## PdFeSc2 (P4/mmm)
LDA results
density of states N(E) averaged over approximately E_F ± 0.4 eV: 0.587 states/eV per atom

## InAl2P3 (R3), Ge substituting for Al (site 1 of 2), 1 in 16
HSE06 results
calculated largest energy gap near the Fermi level: 1.519 eV
calculated energy gap between occupied and unoccupied states: 0.339 eV
net spin magnetisation per cell: 1 μB
highest spin moment of any atom: 0.147 μB

## Au3Sb2(10-11) slab (P-3m1), 9.5 Å film
HSE06 results
density of states N(E) averaged over approximately E_F ± 0.2 eV: 0.363 states/eV per atom

## Sc2C(11-20) slab (P-3m1), 6.6 Å film
SOGGA results
remark: doubtful: it includes the strain energy of another functional's geometry
surface energy: 1.71 J/m2

## GeSe2 (I-42d), Bi_{Ge}, 1 in 16
HSE06 results
calculated largest energy gap near the Fermi level: 1.211 eV
calculated energy gap between occupied and unoccupied states: 0.645 eV
net spin magnetisation per cell: 1 μB
highest spin moment of any atom: 0.147 μB
experimental value: undoped GeSe2 (amorphous): optical gap = 2.24 eV (298 K, approximate)

## Ga3Pd2Sr (P6/mmm), neutral V_{Ga}, 36-atom cell
r2SCAN results
density of states N(E) averaged over approximately E_F ± 0.4 eV: 0.475 states/eV per atom

## Cu4Ge2Se5S (P1)
HSE06 results
harmonic mean of the directional hole effective masses: 0.240 mₑ
energy relative to the composition-weighted average of Cu2GeSe3 and Cu2GeS3 in their Cc forms: 12.18 meV per atom

## Cd3O2Cl2(001) slab (P21/c), 6.0 Å film
HSE06 results
calculated band gap: 3.07 eV

## La2IrRh3Ga4 (P-4m2), neutral Ga vacancy (next to 1 Ga, 2 Ir and 2 Rh), 30-atom cell
PBEsol results
density of states N(E) averaged over approximately E_F ± 0.4 eV: 0.511 states/eV per atom

## TiSi3O8 (P3), neutral Si_{i}, 36-atom cell, from the pure elements
HSE06 results
formation energy: 3.51 eV

## Ni4Co3V(100) slab (I4/mmm), 8.6 Å film
PBEsol results
remark: doubtful
surface energy: 2.90 J/m2

## AuRbCsP (Ama2)
HSE06 results
cell length a: 6.654 angstrom
cell parameter along the b axis: 7.652 angstrom
c lattice constant: 10.65 angstrom
density ρ: 5.464 g/cm3
average nearest-neighbor distance: 2.978 angstrom
average distance from Au to its 2 nearest neighbors: 2.400 angstrom

## AlGa2InAs4 (I-4), neutral V_{In}, 40-atom cell, from the pure elements
PET-OMat-S (machine-learned potential) results
formation energy: 3.00 eV

## V2CS2 (P-3m1), neutral v_{C}, 35-atom cell, from the pure elements
rVV10 results
formation energy: 1.39 eV

## HfGe2BiO8 (I-4m2), (100) surface, 10.2 Å film
mBEEF results
remark: doubtful: it includes the strain energy of another functional's geometry
surface energy: 0.66 J/m2

## SnVS4(001) slab (P21/c), 12.4 Å film
PBEsol+DMFT results
calculated band gap: 0.00 eV

## Cd2SnSiP4 (I-4), (100) surface, 14.4 Å film
r2SCAN results
E_vac − E_VBM: 5.14 eV

## Sc2Ag2C (R-3m)
PBEsol results
density of states N(E) averaged over approximately E_F ± 0.2 eV: 0.470 states/eV per atom
polycrystalline shear modulus in the Voigt-Reuss-Hill approximation: 38.52 GPa
E_Hill: 101.9 GPa
C11: 147.1 GPa
C12: 68.11 GPa
C13: 66.93 GPa

## Ba3Mg4La (P4/mmm)
PBEsol results
K_0: 21 GPa

## Nb2AsP (C2), Zr_{Nb} (site 3 of 5), 1 in 16
vdW-DF results
remark: doubtful: it includes the strain energy of another functional's geometry
substitutional energy: -0.51 eV

## GaSeS (P1), neutral Ga vacancy (next to 2 S and 2 Se), 36-atom cell, from the pure elements
PET-MAD-S 1.6+D3(BJ) (machine-learned potential) results
formation energy: 2.81 eV

## anti-CdI2-type Ta2C, In_{Ta}, 1 in 18
PBEsol results
substitutional energy: 3.36 eV

## Al3Mo4 (I4/mmm), Ga_{Al} (next to 8 Al and 6 Mo), 1 in 15
PET-OMAD-S (machine-learned potential) results
substitutional energy: 0.16 eV

## Co3Si (I4/mcm)
HSE06 results
net magnetic moment μ: 1.20 μB/atom

## Ru3MoTi4 (P4/mmm), neutral Ru_{Ti} (next to 4 Mo and 4 Ru), 32-atom cell, from the pure elements
r²SCAN+rVV10 results
formation energy: 0.79 eV

## Al8Fe5 (I-43m), Pd_{Al} (12-fold site), 1 in 16
LDA results
remark: doubtful
net spin magnetisation per cell: 14.39 μB

## Ta2NbB4 (P1)
r2SCAN results
average distance from Nb to its 7 nearest neighbors: 2.426 angstrom

## Ti6PtTe2 (P-62m), neutral Ti vacancy (11-fold site), 27-atom cell
r2SCAN results
average nearest-neighbor outward relaxation at the defect site: -0.028 angstrom
maximum host-atom displacement Δr_max: 0.101 angstrom

## MnK2H6 (Fm-3m), Al_{Mn}, 1 in 4
PBEsol results
net spin magnetisation per cell: 10 μB
highest spin moment of any atom: 2.484 μB

## TlLuS2(11-20) slab (R-3m), 7.7 Å film
GAM results
electron affinity (EA): 3.01 eV

## AgAu3 (I4/mmm)
r²SCAN+SOC results
remark: doubtful: it includes the strain energy of another functional's geometry
formation energy: -0.05 eV/atom

## GaZnTi(11-20) slab (P-6m2), 8.4 Å film
r2SCAN results
WF: 4.63 eV